DFT results

Formula; Symmetry; System; Functional; Remark; Result
SrZnH2F2; Cmmm; -; PET-MAD-S 1.6+D3(BJ) (machine-learned potential); -; enthalpy of formation -1.7 eV per atom
Ta2NbCN2; Pm; -; PET-OMat-S (machine-learned potential); -; bulk modulus 284 GPa
MnCo3; P-6m2; -; MACE-MPA-0 (machine-learned potential); -; lowest optical phonon frequency at Γ (imaginary shown as negative) 98.24 cm^-1
LiBiCl4; C2/m; -; MACE-MPA-0+D3(BJ) (machine-learned potential); without LO-TO splitting; ω_max(Γ) 282 cm^-1
CuHfTiSb3; Pmm2; -; DFT (PBE); -; near-Fermi-level density of states (DOS, window half-width ≈ 0.2 eV) 0.647 states/eV per atom
SnPt2Te6; P-3m1; -; PBE+D3(BJ); -; "a-axis lattice constant 4.087 Å; c lattice constant 16.17 Å; mass density 9.045 g cm⁻³; average nearest-neighbour interatomic distance 2.805 Å; minimum distance from Te to its nearest neighbors 2.704 Å; maximum distance from Te to its first-shell neighbors 3.344 Å"
KLiNb2Se6; R32; -; MACE-MPA-0 (machine-learned potential); -; lowest optical phonon frequency at Γ (imaginary shown as negative) -74.31 cm^-1
PbV3Ge4; Amm2; -; DFT (PBE); -; "mass density 7.620 g cm⁻³; average nearest-neighbour interatomic distance 2.589 Å; a-axis lattice constant 4.895 Å; lattice parameter b 7.241 Å; c lattice constant 8.000 Å; ⟨d⟩ from the V site to its 4 NNs 2.622 Å"
InS; -; sheet, +2.4% uniaxial strain along a shortest lattice vector, other dimensions held; DFT (r2SCAN); doubtful; directional harmonic mean hole mass ⟨1/mh*⟩⁻¹ 3.356 m0
Hf2Ti3N5; R-3m; +2% biaxial strain in the (0001) plane, other dimensions held; DFT (PBE); -; "near-Fermi-level density of states (DOS, window half-width ≈ 0.2 eV) 0.419 states/eV per atom; strain energy 14.71 meV atom⁻¹; average in-plane normal stress (+ tensile, − compressive) 10.88 GPa"
spinel Ge2SiN4; -; -; AM05; -; atomic volume 9 Å³/atom
In2Ga3AlAs6; P3m1; -; DFT (PBEsol); -; "GH 33.27 GPa; Hill Young's modulus EH 84.76 GPa; c11 109.8 GPa; c12 43.63 GPa; c13 30.99 GPa; c33 131.8 GPa"